First-principles data

Calculations on a neutral Bi vacancy in Hf6GaBi2 (P-62m) (27-atom cell, from the pure elements) with DFT-r2SCAN yield a formation enthalpy of 3.72 eV.

Calculations on a neutral Sn vacancy (4-fold site) in Ba2Pd4AuSn3 (P-4m2) (40-atom cell, from the pure elements) with DFT-PBEsol (remark: doubtful: it relaxed to a cell whose proportions differ from the given one's by over 8%) yield a formation enthalpy of 1.89 eV.